Simulation summary

HSE06 hybrid DFT gives a (11-20)-oriented hexagonal Ba4PdCuZn2 surface (space group P-6m2) (slab thickness = 11.2 Å) a computed Eg of 0.0 eV.
TASK gives a (10-10)-oriented hexagonal MgYRh surface (space group P-62m) (slab thickness = 18.8 Å) a near-Fermi-level density of states (DOS, window half-width ≈ 0.2 eV) of 0.447 states/eV per atom.
r2SCAN meta-GGA predicts that the neutral O self-interstitial in rhombohedral Mn3WO6 (space group R-3) (40-atom supercell) (remark: not the ground state) has a net magnetic moment of the simulation cell (spin only) of 58 μB and a highest spin magnetic moment among all atomic sites of 4.327 μB.
HISS gives Si incorporated on the C sublattice (site 2 of 3) in rhombohedral Ti4VAl2C3 (space group R3m) (1 in every 12 substituted) a near-Fermi-level density of states (DOS, window half-width ≈ 0.4 eV) of 0.306 states/eV per atom.
r2SCAN+D3(BJ) predicts that a free-standing 2D crystal of 1T-Ta2CS2 (space group P-3m1) (thickness 1 layer) has an average nearest-neighbor distance of 2.329 Å, a distance between the outermost atomic planes of 5.575 Å and a cell parameter a of 3.273 Å.
PET-OMat-S (machine-learned potential) gives Te substituting for Se (next to 4 Ca) in BaCa2MgSe4 (space group Cmcm) (1 in 16) a substitutional energy of 0.6 eV.
HSE06 hybrid DFT gives a (100)-oriented orthorhombic HgZn2S2Te surface (space group Imm2) (slab thickness = 6.0 Å) a computed minimum vertical band gap of 2.481 eV.
HISS predicts that the (110) surface of Rb2ReBr6 (space group Fm-3m) (11.1 Å film) (remark: not the ground state; doubtful: it includes the strain energy of another functional's geometry) has a surface formation energy of 0.1 J m-2.
SevenNet-l3i5 (machine-learned potential) predicts that a neutral Ag antisite on the Ca site in orthorhombic CaAg2 (space group Imma) (Ag-rich limit, 24-atom supercell) has a formation enthalpy of 0.7 eV.
MS1 predicts that ZrTaC2 (space group P4/nmm) (remark: doubtful: it includes the strain energy of another functional's geometry) has a formation energy per atom of -0.7 eV atom⁻¹.
rVV10 gives triclinic BiTe2Br4 (space group P-1) a computed largest energy gap near the Fermi level of 0.808 eV and a computed HOMO-LUMO energy gap ΔEHL of 0.808 eV.
MGGAC gives a (10-10)-oriented hexagonal Nb2RuAl3 surface (space group P63/mmc) (slab thickness = 13.4 Å) a near-Fermi-level density of states (DOS, window half-width ≈ 0.2 eV) of 0.607 states/eV per atom.
DFT (PBEsol) gives tetragonal LaTa2Ir2 (space group I4/mmm) a second-order elastic constant C33 of 218.1 GPa, a second-order elastic constant C44 of 52.00 GPa and a Poisson's ratio (Hill) of 0.344.
TASK gives a neutral Al antisite on the Mg site (6-fold site) in rhombohedral Mg2GaAl3O8 (space group R3m) (56-atom supercell) a computed largest energy gap near the Fermi level of 5.290 eV and a computed HOMO-LUMO energy gap ΔEHL of 0.000 eV.
HISS gives a (110)-oriented monoclinic Sr2Sc2O5 surface (space group C2/m) (slab thickness = 7.7 Å) (remark: doubtful: it includes the strain energy of another functional's geometry) a surface formation energy of 1.1 J m-2.
DFT-LDA gives Si incorporated on the Sb sublattice (7-fold site) in monoclinic Ba2SrSn2Sb4 (space group C2/m) (1 in every 16 substituted) a near-Fermi-level density of states (DOS, window half-width ≈ 0.4 eV) of 0.272 states/eV per atom.
r2SCAN meta-GGA predicts that a (010)-oriented monoclinic Zr2TiRuN4 surface (space group P21/m) (slab thickness = 8.0 Å) has a near-Fermi-level density of states (DOS, window half-width ≈ 0.2 eV) of 0.336 states/eV per atom.
HSE06 hybrid DFT predicts that Au incorporated on the Pt sublattice in orthorhombic Zr4PtGa3 (space group Pmm2) (1 in every 4 substituted) has a substitutional energy of 1.3 eV.
r2SCAN+D3(BJ)-ATM+SOC gives tetragonal Pd5SnTe2 (space group I4/mmm) a near-Fermi-level density of states (DOS, window half-width ≈ 0.2 eV) of 0.389 states/eV per atom.
HISS gives a (010)-oriented monoclinic InAl2B2As5 surface (space group Cm) (slab thickness = 3.8 Å) a computed minimum vertical band gap of 2.519 eV.
SevenNet-0 (machine-learned potential) gives Ti2FeIr (space group Fm-3m) a cell volume per atom of 14 Å3/atom.
r2SCAN+SOC predicts that a neutral vacancy on the Ag sublattice (site 3 of 3) in orthorhombic Au4Ag3Bi (space group Pmma) (32-atom supercell) (remark: doubtful) has a near-Fermi-level density of states (DOS, window half-width ≈ 0.4 eV) of 0.281 states/eV per atom.
RPA@r2SCAN gives ZrAgPdSn (space group F-43m) a ZrPd2Sn–ZrAg2Sn mixing energy (Fm-3m endmembers as reference) of -33.00 meV atom⁻¹.
DFT (PBEsol) gives a (100)-oriented monoclinic Ag2In3 surface (space group C2/m) (slab thickness = 4.5 Å) (remark: doubtful: the k-mesh, or the interpolation on it, may be too coarse) a vacuum work function of 4.2 eV.